TbH2O2Cl (P21/m) was studied in HLE17 (remark: not the ground state), where its maximum atom-resolved spin moment equals 5.638 Bohr magnetons. La4SbN2 (Cmcm) was studied in HSE06 hybrid DFT, where its N(E) within ~0.4 eV of EF equals 0.462 states/eV per atom. Within HSE06 hybrid DFT, IrPrGe (Pnma) is found to have a N(E) within ~0.4 eV of EF of 0.190 states/eV per atom, a degree of spin polarisation around EF of -0.34 % and a maximum atom-resolved spin moment of 1.992 Bohr magnetons. Within DFT (PBEsol), the (101) surface of Ti4CuBi2 (I4/mcm) (10.9 Å film) is found to have a N(E) within ~0.2 eV of EF of 1.368 states/eV per atom. Within DFT (PBEsol), Sn3Cu4SiP8 (C2) is found to have a volume per atom of 20 Å³/atom. WV3Zr2 (R-3m) was studied in vdW-DF-C09, where its N(E) within ~0.4 eV of EF equals 1.378 states/eV per atom. Within r2SCAN-L, a sheet of In3Se4 (R-3m) (2 layers) is found to have a N(E) within ~0.2 eV of EF of 0.171 states/eV per atom. The neutral point defect K_i in Cr2GaKO8 (C2/m) (36-atom cell) was studied in HSE06 hybrid DFT, where its calculated largest Eg near the Fermi energy equals 2.414 eV, its calculated HOMO-LUMO gap equals 0.647 eV and its M_tot per cell equals 1 Bohr magnetons. rock-salt GaP (Fm-3m) was studied in r2SCAN meta-GGA, where its N(E) within ~0.4 eV of EF equals 0.423 states/eV per atom. The (11-20) surface of Zr2ZnN (R-3m) (9.8 Å film) was studied in r2SCAN+SOC, where its work function equals 3.2 eV. The (10-10) surface of Ti3Mo3Al2 (R32) (6.1 Å film) was studied in HISS, where its work function equals 4.0 eV. The (110) face of Zn3NiZr4 (P4/mmm) (11.5 Å film) was studied in HSE06 hybrid DFT, where its work function equals 4.1 eV.